Crystal  Space group  Method  Remark  top Γ-point phonon frequency ν_max with the long-range dipole-dipole (LO-TO) correction [cm^-1]
V2AlC MAX phase  P63/mmc  rev-vdW-DF2  the same as without the splitting, since it is a metal in rev-vdW-DF2  704
KLuW2O8  C2/c  r2SCAN, harmonic  -  944